DFT results

HfGeO4 (I41/a), Cu substituting for Ge, 1 in 4; WC; computed largest E_g near the Fermi energy 3.361 eV; computed HOMO-LUMO energy gap ΔE_HL 0.095 eV